DFT results

compound	symmetry	method	result
Ca₂FeCoB₂	#115	r²SCAN+rVV10	electric field gradient (EFG) Vzz at cobalt nuclei 4.07 ×10²¹ V/m²; quadrupole asymmetry parameter for cobalt 0.00; magnitude of the Co quadrupole coupling constant 41.4 MHz; highest nuclear quadrupole resonance frequency of cobalt 8.87 MHz; electric field gradient (EFG) Vzz at boron nuclei 1.20 ×10²¹ V/m²; quadrupole asymmetry parameter for boron 0.26
MnNi6Al	P4/mmm	r²SCAN	average Bader volume of Mn 10.0 Å3; average Bader volume of Ni 12.3 Å3; average Bader volume of Al 5.0 Å3
Sc₃Ni₇P₄	#12	r²SCAN	number of 3d electrons per scandium atom in filled states 2.0; centre of gravity of the occupied Sc 3d states with respect to the Fermi energy -2.85 eV; number of 3d electrons per nickel atom in filled states 8.9; centre of gravity of the occupied Ni 3d states with respect to the Fermi energy -2.35 eV; number of 3p electrons per phosphorus atom in filled states 4.0; centre of gravity of the occupied P 3p states with respect to the Fermi energy -4.99 eV
KCuIrBr₆	#5	r²SCAN+rVV10	me* (12° from [101]) 4.7 m0; electron effective mass along the b axis 7.3 m0; me* (16° from [101̄]) 19 m0
KTlPb₂Cl₈	#10	r²SCAN+rVV10	cell volume per atom 30.6 Å³ per atom
CaPa₂MoO₈	#65	r²SCAN	magnitude of the Mo spin magnetic moment with spin-orbit coupling 1.05 μ_B; spin contribution to the total magnetic moment with SOC 1.99 μB per formula unit
Sr3MgRu2O9	P21/c	r²SCAN shifted to the HSE06 gap	refractive index in the long-wavelength limit 2.42; optical dielectric constant 5.86; refractive index at 589 nm 2.67; long-wavelength refractive-index anisotropy 0.041; birefringence at 589 nm 0.084; direct absorption onset at α = 1 μm⁻¹ 2.70 eV
ZrInGa₂	#123	r²SCAN	magnitude of the In quadrupole coupling constant 207 MHz; highest nuclear quadrupole resonance frequency of indium 34.5 MHz; electric field gradient (EFG) Vzz at gallium nuclei 7.45 ×10²¹ V/m²; quadrupole asymmetry parameter for gallium 0.19; magnitude of the Ga quadrupole coupling constant 30.8 MHz; highest nuclear quadrupole resonance frequency of gallium 15.5 MHz
Sr₂Mg₆Ge₃	#189	r²SCAN	⟨q_Bader⟩(Sr) 1.36 e; ⟨q_Bader⟩(Mg) 1.25 e; ⟨q_Bader⟩(Ge) -2.95 e
MnFe₂SnN	#123	r²SCAN	E_form -0.07 eV atom⁻¹
KLiNbBr6	C2/c	r²SCAN+rVV10	E_form -1.38 eV atom⁻¹
Ti2AlSn	I-4m2	r²SCAN	number of 3d electrons per titanium atom in filled states 3.0; centre of gravity of the occupied Ti 3d states with respect to the Fermi energy -1.57 eV; number of 3p electrons per aluminum atom in filled states 2.4; centre of gravity of the occupied Al 3p states with respect to the Fermi energy -3.04 eV; number of 5s electrons per tin atom in filled states 1.3; centre of gravity of the occupied Sn 5s states with respect to the Fermi energy -8.18 eV